Calculated properties

compound	theory	length of the reacting B–C bond in the first reactant [angstrom]	Mayer bond order in reactant 1 of the B–C bond involved in the reaction	q<sub>Hirshfeld</sub>(B) in the first reactant [e]	bond distance d(H–O) (reactant 2, reacting bond) [angstrom]	Mayer bond order of the reacting H-O bond in the second reactant
gas-phase formation of B(OH)<sub>3</sub> and CH<sub>4</sub> from B(CH<sub>3</sub>)(OH)<sub>2</sub> and H<sub>2</sub>O by protonolysis	ωB97X-D3(BJ)	1.58	1.19	0.26	0.96	1.00